Ge1 S1 Sc2 (R-3m, no. 166) by DFT-PBEsol => enthalpy of formation -1.43 eV atom⁻¹
As4 Ba8 S1 Se1 (F-43m, no. 216) by HLE17 (remark: doubtful) => hole eff. mass (directional harmonic avg.) 2.398 m0
Fe3 Pd4 Ru1 Sc8 (I4/mmm, no. 139) by DFT-r2SCAN => mass density 6.618 g cm⁻³, mean nearest-neighbour (NN) spacing 2.742 Å, lattice constant a 6.439 Å, unit cell dimension c 12.76 Å, mean separation ⟨d⟩ between ruthenium and its 8 closest neighbors 2.738 Å, mean separation ⟨d⟩ between iron and its 8 closest neighbors 2.717 Å
Cs2 F6 Ga1 Rb1 (Fm-3m, no. 225), (110) surface plane, slab thickness = 12.9 Å by DFT-r2SCAN => specific surface energy 0.35 J m-2
iron dinitride (Pnnm, no. 58), (010) surface plane, slab thickness = 4.6 Å by r2SCAN+rVV10 => specific surface energy 1.15 J m-2
Al1 Ga5 P5 Sb1 (Pmm2, no. 25), neutral Ga vacancy (VGa) (site 2 of 5), 24 atoms/cell by DFT-r2SCAN (remark: doubtful: the moment doesn't fit the electron count, so bands are partly filled on this k-mesh) => cell spin magnetic moment 1.462 μB, maximum site-projected spin moment 0.227 μB
Br2 O1 Sr2 (Ibam, no. 72) by DFT (LDA) => computed maximum gap around the Fermi energy 3.152 eV, computed highest occupied to lowest unoccupied eigenvalue gap 3.152 eV
MoCu (P4/mmm), (110) surface, 9.0 Å film by DFT-PBEsol => specific surface energy 2.71 J m-2
Al1 Hf4 N2 Zn1 (P-6m2, no. 187), (11-20) surface plane, slab thickness = 8.0 Å by DFT-PBEsol => density of states within about 0.2 eV of the Fermi energy 0.620 states/eV per atom
Ni1 Rh3 (Pm-3m, no. 221) by DFT-r2SCAN => magnetic moment 0.63 μ_B/atom
Mn5Si3-type Y5Si3 by HSE12s => density of states within about 0.4 eV of the Fermi energy 0.474 states/eV per atom
cobalt tellurite (Pnma, no. 62), (001) surface plane, slab thickness = 5.3 Å by r2SCAN+rVV10 (remark: not the ground state) => VBM depth below vacuum 4.85 eV